Simulation summary

When Sr2MgH6 (space group P-3m1) is calculated with DFT-r2SCAN, the volume per atom is 12.1 Å³ per atom.